First-principles data

the intermediate in the aqueous cleavage of the Si-F bond of Si(OH)3-F by OH⁻, 4 further explicit waters, etchant at 1 mol/L, associative path; at this point: adduct by ωB97M-V/SMD//B3LYP-D4 -> Wiberg bond index of the Si–F bond to the leaving group 0.46, intrinsic atomic orbital (IAO) charge on the Si center 1.91 e, IAO charge on the leaving F -0.67 e